Simulation summary

compound  theory  remark  adatom–substrate atom exchange barrier [eV]
a single W adatom on Mo(211)  r2SCAN+rVV10  this method missed its lab check on barriers; the adatom is metastable, as it's lower once it enters or rearranges the surface; the program warned about an electronic state; the slab's magnetism may be an artefact  1.263